Calculated properties

Calculations on V2MoO8(010) on top of Zn2SnO4(001) [spinel (100)] with r2SCAN+rVV10 yield an interface dipole potential of 1.84 eV.
Calculations on calcium silver bismuth antimonide (Ca2Ag2BiSb) (space group Pm) with r2SCAN+rVV10 yield a DOS(EF) (with SOC) of 0.017 per eV per atom.